DFT results

r2SCAN predicts that orthorhombic Ta-V-Ni compound TaVNi<sub>6</sub> in Cmmm (ε_[100] = +2%, uniaxial) has a lattice constant a of 5.120 Å, a b of 7.190 Å, a length of lattice vector c of 5.022 Å, a ρ<sub>calc</sub> of 10.49 g/cm^3, an average nearest-neighbor distance of 2.477 Å and a shortest V nearest-neighbour distance of 2.511 Å. r2SCAN predicts that trigonal Ca<sub>2</sub>YS<sub>3</sub> (calcium yttrium sulfide) in P-3m1 (ε_[0001] = -3%, uniaxial) has a calculated band gap of 0.0 eV. SevenNet-l3i5 (machine-learned potential) predicts that δ-AuSn (ε_[1-100] = +3%, uniaxial) has a frequency of the lowest Γ-point optical mode (negative values denote imaginary frequencies) of 33.28 1/cm. rev-vdW-DF2 gives trigonal AsS<sub>2</sub>Y<sub>3</sub> in P-3m1 a ΔH<sub>f</sub> of -2.1 eV/atom. PBEsol gives K2HfCl2I4 in C2/m (-2.4% uniaxial strain along [001]) a relative permittivity ε<sub>r</sub> (electronic contribution, averaged over directions) of 4.048 and a n<sub>∞</sub> (orientational average) of 2.012. PBEsol predicts that rhombohedral TiNb<sub>3</sub>C<sub>3</sub> (titanium niobium carbide) in R3m has a ΔH<sub>f</sub> of -0.6 eV/atom. PET-OMAD-S (machine-learned potential) gives tetragonal Ru-Rh-Al compound RuRhAl<sub>2</sub> in P4/mmm an elastic tensor component C<sub>44</sub> of 119.4 GPa, a polycrystalline Poisson's ratio ν (Hill average) of 0.263, a longitudinal sound speed in the polycrystalline material of 6.513 km s⁻¹, a transverse wave speed c<sub>T</sub> in a polycrystalline solid of 3.694 km s⁻¹ and a θ<sub>D</sub> from elastic constants of 519.0 K. AM05 predicts that cubic NaKTe (sodium potassium telluride) in F-43m (remark: without LO-TO splitting) has a maximum zone-center phonon frequency (no LO-TO splitting) of 134 1/cm. LDA predicts that orthorhombic Ti-Fe-Co-Au compound TiFe<sub>2</sub>Co<sub>2</sub>Au in Imm2 ((001) biaxial strain, ε = +2%) (remark: doubtful) has a magnetization M of 1.1 μB/atom. LDA predicts that rhombohedral AsMo<sub>3</sub>P<sub>2</sub> in R32 has a calculated band gap of 0.0 eV. HSE06 gives tetragonal Ag<sub>2</sub>CdSe<sub>4</sub>Si in I-42m (ε_[001] = -1%, uniaxial) (remark: without LO-TO splitting) a maximum zone-center phonon frequency (no LO-TO splitting) of 416 1/cm. r2SCAN predicts that L12 Ni<sub>3</sub>Sn in Pm-3m (+1.6% strain along the [001] axis, no transverse cell relaxation) has an average nearest-neighbor distance of 2.608 Å, a shortest Ni nearest-neighbour distance of 2.608 Å and a maximum distance from Ni to its first-shell neighbors of 2.629 Å.